crystal; system; method; remark; result
oxygen vacancy with incorporated sulfur near the interface of amorphous SiO₂ on amorphous InGaZnO₄, model 2; at a depth of 0.4 Å in amorphous SiO₂ from interface 1; hybrid DFT (HSE06); "one site in one model; a metastable level; the defect moves or rebonds away from this site; includes a wider rearrangement of the stack; this method missed its lab check"; +2/+1 CTL referenced to the VBM of amorphous InGaZnO₄ 1.68 eV
N_O + H near the interface of amorphous Al₂O₃ on amorphous InGaZnO₄; at a depth of 6.6 Å in amorphous InGaZnO₄ from interface 2; DFT (r2SCAN); "one site in one model; a metastable level in HSE06; the glass itself may hold the carrier; the passivant doesn't stay bonded at the defect; includes a wider rearrangement of the stack; the same calculation in HSE06 missed its lab check"; +1/0 CTL referenced to the VBM of amorphous InGaZnO₄ 0.18 eV